First-principles data

Compound	System	Theory	Bond length from Co to the ligand's phosphoryl O [Å]	Shortest cobalt–water bond length [Å]	Maximum Co–O distance to coordinated water [Å]
aqueous species Co(H<sub>2</sub>PO<sub>4</sub>)(H<sub>2</sub>O)<sub>5</sub>²⁺	octahedral, singlet, ligand bound by 1 phosphoryl O, protonated at phosphoryl O ×2; ligand, in any protonation state: phosphate	B3LYP-D4/C-PCM with no outer waters	1.882	1.915	1.935